Crystal & Symmetry & System & Theory & Remark & Result \\
\hline
gaseous FeF2(CO) & - & name: carbonyldifluoroiron & binary-encounter-Bethe (BEB) theory on G0W0 levels//ωB97X-D3(BJ) & not checked against measurements & total ionisation cross section σ_ion for 10 eV electrons 0.00593 Å²; total ionisation cross section σ_ion for 12 eV electrons 0.0602 Å²; total ionisation cross section σ_ion for 15 eV electrons 0.453 Å²; total ionisation cross section σ_ion for 20 eV electrons 1.83 Å²; total ionisation cross section σ_ion for 30 eV electrons 4.42 Å²; total ionisation cross section σ_ion for 50 eV electrons 7.13 Å² \\
wurtzite CdS (P63mc) with I on 1.39% of the S sites (2.8×10²⁰ cm⁻³) & - & periodic array of neutral dopants, at the undoped r2SCAN+rVV10 lattice, no spin-orbit coupling & DFT (r2SCAN) & not checked against measurements & ε_F − ε_c for the undoped host with a jellium background at matched electron concentration 0.680 eV \\
vacant O site near the boundary between non-crystalline Al2O3 and non-crystalline SiO2 & - & 6.1 Å into the amorphous SiO2 from interface 1, total charge 0, reaction: among the atoms of Si-Si + a free H atom, a step that forms Si-H & r2SCAN+rVV10 & one path at one site in one model; may include a change elsewhere in the stack; the start is hardly a minimum; not checked against measurements & initial-state energy vs. neutral site plus a gas-phase H atom -0.14 eV \\
the reactant complex of the gas-phase insertion TaH3Cp2 + SiHCl → TaH2(SiH2Cl)Cp2 & - & singlet & ωB97M-V//ωB97X-D3(BJ) & not checked against measurements & ΔH_298 with respect to the isolated reactants -95.0 kJ mol⁻¹ \\
cubic Si & Fd-3m & Be substituting for Si at an undissociated 60° dislocation, Burgers vector 1/2⟨110⟩, line along ⟨110⟩, glide plane (111), core structure: glide set, with a 5/7 ring and its core atoms paired along the line, one defect per 15.4 Å of line & DFT (r2SCAN) & this method missed its lab check & E_b to the dislocation (E_b > 0 attractive), E_F − E_VBM = 0.21 eV 1.16 eV; E_b to the dislocation (E_b > 0 attractive), E_F − E_VBM = 0.34 eV 0.97 eV \\
cubic W & Im-3m & Au_W at the 71° mixed 1/2⟨111⟩ dislocation, Burgers vector 1/2⟨111⟩, line along ⟨111⟩, glide plane (110), one defect per 8.2 Å of line & r2SCAN on PBEsol geometries & this method missed its lab check & segregation energy to the dislocation, sign chosen so that positive means attraction 1.39 eV \\
amorphous InGaZnO4 (cooled at 3 K/ps) & - & O atom (bonded to 1 In, 1 Ga and 2 Zn; to 1 In and 3 Zn without the defect; 2.91 Å from the defect) at an O vacancy with one H 2.1 Å away (charge -1; as H on metal; the missing O was bonded to 2 In, 1 Ga and 1 Zn; the metals nearest to the vacant site are In at 1.3 Å, In at 2.1 Å, Ga at 2.3 Å, Zn at 2.7 Å and Ga at 3.4 Å) & DFT (r2SCAN) & such values missed their lab check; a learned potential made the glass; metals trap two of the electrons, and in HSE06 such forms are almost never as stable as charge +1 & oxygen-17 quadrupolar coupling C_Q 2.50 MHz; EFG asymmetry parameter η 0.77 \\
SiMe3(NHSiMe3) adsorbed on fluorinated rutile SnO2(110), with 4.7 terminal F and 4.7 bridging F per nm² & - & coverage 0.78 per nm², intact & r2SCAN+rVV10 & the gap nearly closes, so it's sensitive to the cell and method & closest-contact distance between adsorbate H and surface F atoms not bonded to each other 2.29 Å; largest-magnitude change in Si-N bond length on adsorption (signed) 0.033 Å; largest-magnitude change in N-H bond length on adsorption (signed) 0.012 Å \\
one CO2 molecule on a free-standing h-BN sheet one atomic layer thick with a hole made by removing 16 atoms in four pyrene-fused rings, its 10 edge atoms each bearing a single H & - & the relaxed defect's two sides differ, and one is called the upper & rev-vdW-DF2 on r2SCAN+rVV10 geometries & r2SCAN+rVV10 missed its lab check on the few such cases measured; partly strain, at r2SCAN+rVV10's lattice constant & E_b for crossing the sheet from the upper-side physisorption well 0.066 eV \\
diffusion of the Ti vacancy in bulk C54 TiSi2 & - & - & RPBE+D4 & the same calculation in r2SCAN missed its lab check & barrier to migration 3.98 eV \\
monoclinic ZrO2 & P2_1/c & missing O atom next to a Ti dopant on a Zr site, charge +1, spin 1/2, on the O site with 3 Zr at a mean 2.09 Å, about C1 symmetry, nucleus: Zr with 7 O at 2.07 to 2.31 Å, 3.34 Å from the atom with the most spin & DD-PBE0 on HSE06 geometries & not checked against measurements & quadrupolar coupling constant of ⁹¹Zr -32.6 MHz \\
aqueous cleavage of the Si-H bond of Si(OSiH3)(SiH3)2-H (a cluster model of silicon's native oxide) by HF with H3O⁺ & - & 3 further explicit waters, etchant at 1 mol/L, its parts already together, associative path & B3LYP-D4/C-PCM & this method missed its lab check & free energy rise between the two structures that determine the ωB97M-V barrier (25 °C) 94.0 kJ mol⁻¹ \\
interstitial Li in amorphous ZrB2 & - & relaxed from the largest voids, mean over sites & DFT (r2SCAN) & a learned potential made the glass & Bader effective charge of Li at its stable site, positive for electron loss 0.80 e; Bader atomic volume of Li in the relaxed resting position 2.8 Å³; m_Li at the local minimum 0 μ_B; first-neighbour distance of the Li atom at its local energy minimum 2.08 Å \\
corundum (Al2O3) & - & Zr dopant on an Al site next to a Mg dopant on an Al site, charge +1, spin 1/2, about C1 symmetry, nucleus: Zr with 6 O at 1.98 to 2.18 Å, part of the defect, 4.33 Å from the atom with the most spin & hybrid DFT (HSE06) & - & quadrupolar coupling constant of ⁹¹Zr -36.6 MHz; EFG asymmetry parameter η 0.10; net spin within the atom's Voronoi cell 0.000 electrons \\
α-cristobalite SiO2(101) with 4.9 single silanols per nm² & - & reaction Sn-O-H* + ZrCl4 → Sn-O-ZrCl3* + HCl (next cycle's ligand exchange; following O-H* + SnCl4 → O-SnCl3* + HCl and then O-SnCl3* + H2O → O-SnCl2(OH)* + HCl and then O-SnCl2(OH)* + H2O → O-SnCl(OH)2* + HCl and then O-SnCl(OH)2* + H2O → O-Sn(OH)3* + HCl; the grafted Sn is bonded to one O and one OH of the surface), 1.63 nm² cell & transition-state theory on HSE06-D3(BJ)//r2SCAN+rVV10 & r2SCAN+rVV10 missed its lab check on barriers; a lower path may exist; the products lie above the transition state; the starting surface has a lower form & log10 surface reaction rate constant (s⁻¹, from the adsorbed state, 100 °C) 0.3; log10 surface reaction rate constant (s⁻¹, from the adsorbed state, 200 °C) 3.0; log10 surface reaction rate constant (s⁻¹, from the adsorbed state, 300 °C) 4.9; log10 surface reaction rate constant (s⁻¹, from the adsorbed state, 400 °C) 6.2 \\
a-GaZnO (Ga:Zn = 1:5) & - & Zn atom (bonded to 4 O; 2.52 Å from the defect) at an O vacancy holding one H (charge +1; as H on metal; the missing O was bonded to 1 Ga and 3 Zn; nearest metals Ga at 1.8 Å, Zn at 2.0 Å, Zn at 2.5 Å, Zn at 2.7 Å and Ga at 3.2 Å) & DFT (r2SCAN) & not checked against measurements; a learned potential made the glass; without the cell's charged background, about 0.2 eV higher per unit of positive charge; with the core hole its sign may differ & initial-state chemical shift of the Zn 1s binding energy from its mean in the defect-free film 0.56 eV; initial-state chemical shift of the Zn 1s XPS binding energy from the same atom's defect-free value 0.30 eV \\
ruthenium substituted for silicon at the (011) twin boundary in MnP-structured NiSi & - & 1.51 solute atoms per nm² & PBEsol + Landauer transport & the same calculation in r2SCAN missed its lab check on pure metals' clean boundaries; may not be converged & increase in resistance-area product over the clean boundary 0.62 fΩ m²; RA 2.40 fΩ m²; 1 − T̄ (T̄ = mean electron transmission probability) 57.8 %; Landauer G/A 0.2408 ×10¹⁵ S/m² \\
HF-facilitated splitting of the Si–N linkage of Si(NHSiH3)3-NH2 (a molecular model of silicon nitride) by water in aqueous media & - & 3 further explicit waters, etchant at 1 mol/L, associative path & LC-ωPBE-D3(BJ)/SMD//B3LYP-D4 & this method missed its lab check; the change with temperature is unreliable; another of the molecules may react from a side branch more easily; ωB97M-V's Si-N barriers are far below those from measured etch rates & per-bond log10 TST rate (rate in s⁻¹) for 1 M etchant at T = 80 °C 5.3 \\
one Ca atom on free-standing monolayer 1H-MoTe2 with one Te vacancy in the upper face & - & - & RPBE on r2SCAN+rVV10 geometries & the same calculation in r2SCAN+rVV10 missed its lab check & E_bind at the most favourable binding site, free-atom reference, positive when bound 2.87 eV; penetration transition-state energy vs. free atom 1.06 eV; energy at the most stable site relative to an adatom on the pristine sheet -2.42 eV; energy at the through-sheet saddle point with respect to an adatom on the defect-free sheet 1.52 eV \\
reaction Cu(hfac)(vtms)(g) + 18/5 H2O(g) → Cu(s) + vtms(g) + 14/5 CO2(g) + 11/10 C2H2(g) + 6 HF(g) & - & hfac: hexafluoroacetylacetonate, vtms: vinyltrimethylsilane, SiC5H12 & CCSD(T) with measured sublimation enthalpies & - & ΔH_rxn(298 K) 0.26 eV \\
tetragonal GeO2 & - & Ga dopant on a Ge site next to a Ga dopant on a Ge site, in its lowest form at each charge & hybrid DFT (HSE06) & the pair may not be bound; not checked against measurements & E(-/2-) - E_VBM 0.79 eV; pressure coefficient of the (-1/-2) charge transition level with respect to the valence band edge 3 meV/GPa; rate of change with pressure of E_C − E_T for the (-1/-2) level 50 meV/GPa \\
monolayer WSe2 & - & one impact of a neutral 25 eV Kr atom, incident along the normal, on a line that passes 0.51 Å from Se at the top and 1.48 Å from W 1.7 Å below the top, slab at 0 K, depths below the host's highest atom, negative above it & r2SCAN molecular dynamics & one trajectory, not a mean & increase in potential energy at t = 73.6 fs 12.20 eV; increase in potential energy at t = 107 fs 12.30 eV; increase in potential energy at t = 135.2 fs 15.85 eV; increase in potential energy at t = 161.4 fs 15.96 eV; increase in potential energy at t = 187.3 fs 14.83 eV; increase in potential energy at t = 228.5 fs 15.35 eV \\
a-InZnO (In:Zn = 1:1) & - & O atom (bonded to 2 In and 2 Zn; 3.06 Å from the defect) at an O vacancy holding two H (charge +2; as one H on metal and a hydroxyl; the missing O was bonded to 3 In and 1 Zn; nearest metals Zn at 1.8 Å, In at 2.2 Å, In at 2.3 Å, In at 2.8 Å and In at 3.0 Å) & DFT (r2SCAN) & not checked against measurements; a learned potential made the glass; without the cell's charged background, about 0.2 eV higher per unit of positive charge; with the core hole its sign may differ & initial-state chemical shift of the O 1s binding energy from its mean in the defect-free film 0.33 eV; initial-state chemical shift of the O 1s XPS binding energy from the same atom's defect-free value 0.25 eV \\
amorphous oxide with a metal composition of In:Ga:Zn = 1:3:6 & - & O atom (neighbours Ga at 1.87 Å (which has 4 O), Ga at 1.94 Å (4 O), Zn at 2.02 Å (4 O), In at 2.28 Å (6 O)), defect-free, quenched sample 6, 1 eV broadening, energy scale calibrated to ZnO's measured peak & r2SCAN with a full core hole & not checked against measurements; a learned potential made the glass & peak absorption cross section at the oxygen K edge (1st peak out of 2) 1.03 Mb; maximum cross-section σ_max of O K-edge absorption peak 2 of 2 1.22 Mb \\